crystal & space group & system & method & volume per atom [Å³ per atom] \\
\hline
Sn₄SSeTe₂ & Cmmm, No. 65 & under 1 GPa & N12 & 28.1 \\
MnHg₃Se₄ (manganese mercury selenide) & P4̄3m, No. 215 & biaxially strained by +0.5% in the (111) plane & r2SCAN+rVV10 & 28.2 \\
Hf₃Ta₂N₅ (hafnium tantalum nitride) & C2/m, No. 12 & - & r²SCAN & 11.2 \\
LiLu₂NbO₆ (lithium lutetium niobium oxide) & P2₁/c, No. 14 & - & HSE06 & 11.7 \\
intermetallic Pd₃Au₂Al & Cmmm, No. 65 & - & r²SCAN & 15.6 \\
C₁₈H₁₀S₄ & P1̄, No. 2 & under 4 GPa & HSE06+D3 & 10.1 \\
Hf₅ZrGa₂O₂ (hafnium zirconium gallium oxide) & Amm2, No. 38 & - & MACE-MPA-0 (machine-learned potential) & 16.4 \\
La₃Pt₂Ge₂ (lanthanum platinum germanide) & Immm, No. 71 & - & optPBE-vdW & 25.8 \\